pristine rutile SnO<sub>2</sub>(110), surface O atom (bonded to 2 Sn, and to Hf of the adsorbate; 0.1 Å above the adsorbate-free surface's top heavy atom) beside reacted HfCp(NMe2)3 (split into C9H17HfN2 (on O) and C2H6N (on Sn)), coverage 0.78 per nm²; HSE06 ΔSCF on r2SCAN+rVV10 geometries (remark: its lab check passed, but had no case like this; other products may be lower); E<sub>B</sub>(O 1s) (adsorbate-free surface E<sub>vac</sub> = 0, calibrated to one experimental line) 536.71 eV; O 1s relative binding energy (substrate line set to zero) -0.29 eV
(0001) face of wurtzite-structure ZnO after hydroxylation, carrying 5.6 OH bridges per nm², surface O atom (bonded to H and Zn, and to Si of the adsorbate; donating an H bond to O; 0.6 Å above the adsorbate-free surface's top heavy atom) beside intact adsorbed trisilylamine, coverage 0.92 per nm²; r2SCAN ΔSCF on r2SCAN+rVV10 geometries (remark: its lab check passed, but had no case like this; the slab has an unscreened polarization field; the slab's own field lowers the top's lines by roughly 0.2 eV against the substrate's; at best metastable, as a reacted form is lower; a bond of the surface opens); E<sub>B</sub>(O 1s) (adsorbate-free surface E<sub>vac</sub> = 0, calibrated to one experimental line) 534.58 eV; O 1s relative binding energy (substrate line set to zero) 1.31 eV; initial-state term of ΔE<sub>B</sub>(O 1s) relative to the substrate line 0.19 eV
HfO<sub>2</sub> (amorphous, 6.7 surface OH per nm²), surface O atom (bonded to 2 Hf, and to N of the adsorbate; 2.2 Å below the adsorbate-free surface's top heavy atom) beside intact adsorbed NH, coverage 0.84 per nm²; r2SCAN ΔSCF on r2SCAN+rVV10 geometries (remark: its lab check passed, but had no case like this; one small patch, and a learned potential made the glass; a bond of the surface opens); E<sub>B</sub>(O 1s) (adsorbate-free surface E<sub>vac</sub> = 0, calibrated to one experimental line) 536.01 eV; O 1s relative binding energy (substrate line set to zero) 1.66 eV; initial-state term of ΔE<sub>B</sub>(O 1s) relative to the substrate line 1.32 eV; final-state (screening) contribution to the O 1s binding energy shift from the substrate line 0.34 eV
hydroxylated anatase TiO2(001), with 4.7 terminal OH per nm², O atom (in C11H19O2Ti; bonded to H and Ti, and to Ti of the surface) of the adsorbed product of the step O-Ti(C5Me5)(OMe)2* + H2O → O-Ti(C5Me5)(OH)(OMe)* + MeOH (earlier: Ti(C5Me5)(OMe)3 binds at O-H and loses OMe as MeOH), coverage 0.78 per nm²; r2SCAN ΔSCF on r2SCAN+rVV10 geometries (remark: its lab check passed, but had no case like this; the real surface's full reconstruction is left out; the product may have lower forms); E<sub>B</sub>(O 1s) (adsorbate-free surface E<sub>vac</sub> = 0, calibrated to one experimental line) 537.56 eV; O 1s relative binding energy (substrate line set to zero) 1.91 eV; initial-state term of ΔE<sub>B</sub>(O 1s) relative to the substrate line 0.66 eV; final-state (screening) contribution to the O 1s binding energy shift from the substrate line 1.25 eV
hydroxylated β-Ga2O3(010), with 5.8 terminal OH and 5.8 bridging OH per nm², surface O atom (bonded to H and Ga, and to Ga of the adsorbate; 0.3 Å below the adsorbate-free surface's top heavy atom) beside the adsorbed product of the step O-GaMe2* + O3 → O-GaMe(OOOMe)* (earlier: GaMe3 binds at O-H and loses Me as CH4), coverage 0.73 per nm²; HSE06 ΔSCF on r2SCAN+rVV10 geometries (remark: its lab check passed, but had no case like this; the product may have lower forms); E<sub>B</sub>(O 1s) (adsorbate-free surface E<sub>vac</sub> = 0, calibrated to one experimental line) 537.83 eV; O 1s relative binding energy (substrate line set to zero) 2.08 eV
GaN(0001) with 0.75 ML OH and 0.25 ML H<sub>2</sub>O together capping every top Ga atom, surface O atom (bonded to H and Ga, and to In of the adsorbate; donating an H bond to O; level with the adsorbate-free surface's top heavy atom; one of 2 alike) beside the adsorbed product of the step O-H* + InMe3 → O-InMe2* + CH4, coverage 0.95 per nm²; PBEsol ΔSCF on r2SCAN+rVV10 geometries (remark: its lab check passed, but had no case like this; the slab has an unscreened polarization field; the surface is metastable, as it has a lower form; the slab's own field lowers the top's lines by roughly 0.2 eV against the substrate's; the product may have lower forms); E<sub>B</sub>(O 1s) (adsorbate-free surface E<sub>vac</sub> = 0, calibrated to one experimental line) 536.47 eV
fluorinated bixbyite-type Y<sub>2</sub>O<sub>3</sub>(111) with 3.1 F atoms/nm² in bridge sites, O atom (in ClMoO2; bonded to Mo, and to Y of the surface) of reacted MoO2Cl2 (split into ClMoO2 (on O and Y) and Cl (on Y)), coverage 0.52 per nm²; PBEsol ΔSCF on r2SCAN+rVV10 geometries (remark: its lab check passed, but had no case like this; other products may be lower; less sure, as electrons probably drifted into a level that the hole pulls down); E<sub>B</sub>(O 1s) (adsorbate-free surface E<sub>vac</sub> = 0, calibrated to one experimental line) 536.41 eV; O 1s relative binding energy (substrate line set to zero) 2.19 eV
(101)-oriented α-cristobalite SiO<sub>2</sub> with a single-silanol surface concentration of 4.9 × 10¹⁴ cm⁻², O atom (in C5H15N2O3Sn; bonded to O and Sn) of the adsorbed product of the step O-SnMe(NMe2)2* + O3 → O-Sn(NMe2)2(OOOMe)* (earlier: SnMe(NMe2)3 binds at O-H and loses NMe2 as HNMe2), coverage 0.61 per nm²; PBEsol ΔSCF on r2SCAN+rVV10 geometries (remark: its lab check passed, but had no case like this; the product may have lower forms; less sure, as electrons probably drifted into a level that the hole pulls down); E<sub>B</sub>(O 1s) (adsorbate-free surface E<sub>vac</sub> = 0, calibrated to one experimental line) 538.25 eV; O 1s relative binding energy (substrate line set to zero) 0.31 eV
Si0.5Ge0.5(100)-(2×1), with one Cl on each dimer atom, O atom (bonded to 2 Si of the surface; O-surface Si 1.62 to 1.64 Å) of reacted O3 (split into 2 × O (on Si) and O (on Ge and Si)), coverage 0.82 per nm²; HSE06 ΔSCF on r2SCAN+rVV10 geometries (remark: one random arrangement of the alloy; other products may be lower); E<sub>B</sub>(O 1s) (adsorbate-free surface E<sub>vac</sub> = 0, calibrated to one experimental line) 537.19 eV
clean monoclinic ZrO<sub>2</sub>(-111) slab, surface O atom (bonded to 3 Zr, and to W of the adsorbate; 0.3 Å below the adsorbate-free surface's top heavy atom) beside intact adsorbed WF6, coverage 0.75 per nm²; HSE06 ΔSCF on r2SCAN+rVV10 geometries (remark: its lab check passed, but had no case like this; at best metastable, as a reacted form is lower); E<sub>B</sub>(O 1s) (adsorbate-free surface E<sub>vac</sub> = 0, calibrated to one experimental line) 537.03 eV; O 1s relative binding energy (substrate line set to zero) 1.85 eV
OH/H-terminated Ge(100)-(2×1) (one of each per dimer, all OH on the same side of the dimer row), surface O atom (bonded to Ge, and to Zr of the adsorbate; 0.1 Å above the adsorbate-free surface's top heavy atom) beside the adsorbed product of the step O-H* + ZrCl4 → O-ZrCl3* + HCl, coverage 0.78 per nm²; HSE06 ΔSCF on r2SCAN+rVV10 geometries (remark: its lab check passed, but had no case like this; the product may have lower forms); E<sub>B</sub>(O 1s) (adsorbate-free surface E<sub>vac</sub> = 0, calibrated to one experimental line) 535.15 eV
InGaZnO<sub>4</sub> (amorphous, 6.9 surface OH per nm²), O atom (in Cl2HOSi; bonded to H and Si; donating an H bond to O) of the adsorbed product of the step O-SiCl3* + H2O → O-SiCl2(OH)* + HCl (earlier: SiCl4 binds at O-H and loses Cl as HCl), coverage 0.86 per nm²; PBEsol ΔSCF on r2SCAN+rVV10 geometries (remark: its lab check passed, but had no case like this; one small patch, and a learned potential made the glass; the surface is metastable, as it has a lower form; the product may have lower forms); E<sub>B</sub>(O 1s) (adsorbate-free surface E<sub>vac</sub> = 0, calibrated to one experimental line) 536.77 eV; O 1s relative binding energy (substrate line set to zero) 2.12 eV